First-principles data

formula & space group & theory & result \\
\hline
K$_3$At$_2$Cl & P-3m1 & r2SCAN+rVV10 & enthalpy of formation -1.7 eV per atom \\
PdAu$_{14}$Sb & Amm2 & r²SCAN & 4d orbital population per Pd atom (occupied states) 9.5; occupied Pd 4d band center relative to the Fermi level -2.48 eV; 5d orbital population per Au atom (occupied states) 9.8; occupied Au 5d band center relative to the Fermi level -4.33 eV; 5s orbital population per Sb atom (occupied states) 1.8; occupied Sb 5s band center relative to the Fermi level -9.63 eV \\